Calculations on a neutral vacancy on the nickel sublattice (site 2 of 2) in rhombohedral Ni2SrTeO6 in R3, #146 (40-site supercell) with HSE06 hybrid DFT yield a computed widest gap near the Fermi level of 2.220 eV, a computed gap between filled and empty levels of 0.412 eV, a net spin moment of the cell of 0.000 μB and a largest spin moment on one atom of 1.707 μB.
Calculations on A15 PdV3 in Pm-3n, #223 with BEEF-vdW yield a density of states within about 0.4 eV of the Fermi level of 1.376 states/eV per atom.